formula & symmetry & case & theory & remark & result \\
\hline
Ca2Cu4SiGe & P-3m1 & - & optB88-vdW & - & near-Fermi-level density of states (DOS, window half-width ≈ 0.2 eV) 0.346 states/eV per atom \\
SrRh₂Zn₂(100) surface & I4/mmm & 10.6 Å film & MVS & - & near-Fermi-level density of states (DOS, window half-width ≈ 0.2 eV) 0.564 states/eV per atom \\
molybdenum monophosphide (MoP) & - & (110)-oriented film, about 8 Å thick & HSE12 & - & near-Fermi-level density of states (DOS, window half-width ≈ 0.2 eV) 0.416 states/eV per atom \\
La₃Au₄Sn₂(010) surface & C2/m & 7.0 Å film & r2SCAN & - & near-Fermi-level density of states (DOS, window half-width ≈ 0.2 eV) 0.482 states/eV per atom \\
Zr₂Nb & P4/nmm & - & HSE06 & - & near-Fermi-level density of states (DOS, window half-width ≈ 0.2 eV) 1.183 states/eV per atom \\
HfZrAuAg(110) surface & P4mm & 4.9 Å film & r2SCAN & - & near-Fermi-level density of states (DOS, window half-width ≈ 0.2 eV) 0.953 states/eV per atom \\
Mg₄Rh₂PtAu(101̄0) surface & R3̄m & 6.4 Å film & HSE06 & - & near-Fermi-level density of states (DOS, window half-width ≈ 0.2 eV) 0.297 states/eV per atom \\
Mn₂IrSi(110) surface & F4̄3m & 6.1 Å film & PBEsol & doubtful & near-Fermi-level density of states (DOS, window half-width ≈ 0.2 eV) 0.964 states/eV per atom; near-EF spin polarization -2.39 %; max. atomic spin moment ms 3.178 μ_B \\